At the r²SCAN+rVV10 level, LiTaMoO6 (space group P4_2nm) shows a mean atomic volume of 11.0 Å3/atom.